Computed values

Compound	System	Functional	Remark	Result
reaction Ni(iPr-dad)2* → Ni(iPr-dad)* + iPr-dad* on Al-terminated Ni2Al3(10-11)	iPr-dad: 1,4-diisopropyl-1,4-diazabutadiene	rev-vdW-DF2	this method missed its lab check; the path may rise further; only an estimate, as no saddle converged	activation barrier relative to the adsorbed reactant 1.12 eV; TS energy vs. gas-phase reactant -1.42 eV
reaction W(CH3)6* → W(CH3)5* + CH3* on Si-terminated tetragonal WSi2(112) precovered with 4.8 CH3 per nm²	simulation cell of 1.24 nm² in the surface plane	RPBE//rev-vdW-DF2	the layer rearranges into a higher form than its reference, and a lower one may exist; the reactant is unbound in this method, so this means little	activation barrier relative to the adsorbed reactant 1.99 eV
H₂(ads) → 2 H(ads) on Al/Sc-terminated Al₃Sc(111), N(CH₃)₂ precoverage 4.3 nm⁻²	simulation cell of 1.16 nm² in the surface plane	r2SCAN+rVV10//rev-vdW-DF2	the same calculation in rev-vdW-DF2 missed its lab check on clean surfaces' barriers	activation barrier relative to the adsorbed reactant 0.49 eV; reverse reaction barrier with respect to separately adsorbed products 0.89 eV; TS energy vs. gas-phase reactant 0.15 eV
Hf(HBr)NBr₂* formation from Hf(NH)Br₃* on Hf/N-terminated HfN(100)	-	optB88-vdW//rev-vdW-DF2	the same calculation in rev-vdW-DF2 missed its lab check	activation barrier relative to the adsorbed reactant 3.28 eV
the reaction N2O* → NO* + N* on Rh(111) precovered with 6.0 Cl per nm²	1.01 nm² cell	rev-vdW-DF2	this method missed its lab check on clean surfaces' barriers; the barrier may be too high, as the path starts above the reactants' lowest state	activation barrier relative to the adsorbed reactant 0.65 eV; reverse reaction barrier with respect to separately adsorbed products 1.64 eV; TS energy vs. gas-phase reactant 0.13 eV; ΔETS relative to the clean surface (gas-phase reference for both) 0.53 eV
N(CH₃)₃* dissociation to CH₃N(CH₂)CH₃* + H* on the RuAl(110) surface exposing both Al and Ru	-	RPBE//rev-vdW-DF2	-	activation barrier relative to the adsorbed reactant 0.77 eV; TS energy vs. gas-phase reactant 0.63 eV
reaction SiH₃CH₃* → CH₃* + SiH₃* on Si-terminated tetragonal MoSi₂(112) precovered with 12.1 O per nm²	simulation cell of 1.24 nm² in the surface plane	r2SCAN+rVV10//rev-vdW-DF2	the same calculation in rev-vdW-DF2 missed its lab check on clean surfaces' barriers; the surface itself rearranges; the layer has a lower arrangement that the search missed; may include a further rebuilding of the surface; only an estimate, as no saddle converged	activation barrier relative to the adsorbed reactant 1.08 eV
the reaction CH3OH* → CH3* + OH* on Ru(0001) precovered with 5.9 Cl per nm²	1.02 nm² cell	r2SCAN+rVV10//rev-vdW-DF2	the same calculation in rev-vdW-DF2 missed its lab check on clean surfaces' barriers	activation barrier relative to the adsorbed reactant 2.19 eV; reverse reaction barrier with respect to separately adsorbed products 2.17 eV; TS energy vs. gas-phase reactant 1.12 eV; ΔETS relative to the clean surface (gas-phase reference for both) 0.21 eV
Si₂Cl₆* → 2 SiCl₃* step on the Si-terminated NiSi₂(111) surface at a precoverage of 5.2 CH₂CHCH₂ per nm²	simulation cell of 1.15 nm² in the surface plane	r2SCAN+rVV10//rev-vdW-DF2	the same calculation in rev-vdW-DF2 missed its lab check on clean surfaces' barriers; the surface itself rearranges; the layer has a lower arrangement that the search missed; the barrier may be too high, as the path starts above the reactants' lowest state; the layer rearranges into a higher form than its reference, and a lower one may exist; the search may have missed a lower arrangement of the layer; the barrier may be too low, as DFT didn't follow the whole path	activation barrier relative to the adsorbed reactant 6.64 eV
cleavage of oxygen from surface-bound MoOBr₃, with MoBr₃ and O both staying adsorbed, on Mo₅Si₃(110) terminated by silicon	-	RPBE//rev-vdW-DF2	-	activation barrier relative to the adsorbed reactant 0.29 eV
the reaction CH2N* → HCN* + H* on Sc/Si-terminated ScSi(010) (axes c < a < b)	-	rev-vdW-DF2	this method missed its lab check	activation barrier relative to the adsorbed reactant 0.78 eV
the reaction NH* → H* + N* on Ir(100)	-	r2SCAN+rVV10//rev-vdW-DF2	the same calculation in rev-vdW-DF2 missed its lab check	activation barrier relative to the adsorbed reactant 1.22 eV
reaction Ti(N(CH3)2)2Cl2* → Ti(N(CH3)2)Cl2* + N(CH3)2* on Si-terminated C54-TiSi2(111) precovered with 5.1 I per nm²	simulation cell of 1.36 nm² in the surface plane	RPBE//rev-vdW-DF2	the surface itself rearranges; only an estimate, as no saddle converged; the reactant is unbound in this method, so this means little	activation barrier relative to the adsorbed reactant 1.58 eV
H loss from Si₃H₈* to give SiH₃SiHSiH₃* and H* on the Si-terminated (10-12) facet of NbSi₂ already carrying 9.1 Cl adatoms per nm²	simulation cell of 1.53 nm² in the surface plane	r2SCAN+rVV10//rev-vdW-DF2	the same calculation in rev-vdW-DF2 missed its lab check on clean surfaces' barriers; the surface itself rearranges; an adsorbed state may be short-lived; it may split as it lands; the layer has a lower arrangement that the search missed; the barrier may be too high, as the path starts above the reactants' lowest state; the layer rearranges into a higher form than its reference, and a lower one may exist; the search may have missed a lower arrangement of the layer; may include a further rebuilding of the surface	activation barrier relative to the adsorbed reactant 2.15 eV
SiBr₃CH₃* → SiBr₃* + CH₃* on the Si-terminated ZrSi₂(021) surface (c < a < b)	-	RPBE//rev-vdW-DF2	only an estimate, as no saddle converged; further bonds break past the saddle; the reactant is unbound in this method, so this means little	activation barrier relative to the adsorbed reactant 1.75 eV
Al(CH₃)₃I* dissociation into Al(CH₃)₂I* and CH₃* on Mo(111)	-	RPBE//rev-vdW-DF2	only an estimate, as no saddle converged; further bonds break past the saddle	activation barrier relative to the adsorbed reactant 0.10 eV
formation of SiCl₃* and Cl* from SiCl₄* on the Ni/Si-terminated NiSi(111) slab with CH₂CHCH₂ preadsorbed at a surface density of 1.7 nm⁻²	simulation cell of 1.16 nm² in the surface plane	optB88-vdW//rev-vdW-DF2	the same calculation in rev-vdW-DF2 missed its lab check on clean surfaces' barriers; DFT didn't follow the whole path	activation barrier relative to the adsorbed reactant 0.46 eV; TS energy vs. gas-phase reactant -0.14 eV; ΔETS relative to the clean surface (gas-phase reference for both) -0.17 eV
reaction Ni(Me-amd)2* → Ni(Me-amd)* + Me-amd* on Al/Ni-terminated NiAl(110) precovered with 11.0 H per nm²	1.64 nm² cell, Me-amd: N,N'-dimethylacetamidinate	RPBE//rev-vdW-DF2	the barrier may be far too high, as the path may not begin at the reactant's lowest pose	activation barrier relative to the adsorbed reactant 1.14 eV; TS energy vs. gas-phase reactant 0.55 eV
the reaction CCC* → C2* + C* on Al-terminated D023-ZrAl3(110)	-	RPBE//rev-vdW-DF2	the surface itself rearranges	activation barrier relative to the adsorbed reactant 2.27 eV
reaction Co(iPr-dad)2* → Co(CH3CH(CH3)NCHCNCH(CH3)CH3)(iPr-dad)* + H* on Si-terminated CoSi2(111) precovered with 6.1 Co per nm²	1.49 nm² cell, iPr-dad: 1,4-diisopropyl-1,4-diazabutadiene	optB88-vdW//rev-vdW-DF2	the same calculation in rev-vdW-DF2 missed its lab check on clean surfaces' barriers	activation barrier relative to the adsorbed reactant 0.12 eV; TS energy vs. gas-phase reactant -3.31 eV
the reaction AlF3* → AlF2* + F* on Al-terminated Al3Ta(110) precovered with 8.6 C per nm²	1.4 nm² cell	rev-vdW-DF2	this method missed its lab check on clean surfaces' barriers; the surface itself rearranges; the layer rearranges into a lower form than its reference; the layer has a lower arrangement that the search missed; counts from the reactant's rearranged layer; the top may be too high, as its layer is in a higher form than the reactant's; may include a further rebuilding of the surface	activation barrier relative to the adsorbed reactant 0.52 eV
reaction TaH2(NH2)Cp2* → TaH2Cp2* + NH2* on N-terminated ε-TaN(10-11)	-	r2SCAN+rVV10//rev-vdW-DF2	the same calculation in rev-vdW-DF2 missed its lab check; the barrier may be too low, as DFT didn't follow the whole path	activation barrier relative to the adsorbed reactant 1.21 eV
Mo(NH)(PF₃)₄* → Mo(NH)(PF₃)₃* + PF₃* on the Mo/N-terminated β-Mo₂N(001) surface	-	optB88-vdW//rev-vdW-DF2	the same calculation in rev-vdW-DF2 missed its lab check; a bond is so stretched that an adsorbate may be little more than its pieces; further bonds break past the saddle	activation barrier relative to the adsorbed reactant 0.01 eV
decomposition of adsorbed CCN to adsorbed CN and adsorbed atomic carbon on the Pt(111) surface	-	rev-vdW-DF2	this method missed its lab check	activation barrier relative to the adsorbed reactant 1.40 eV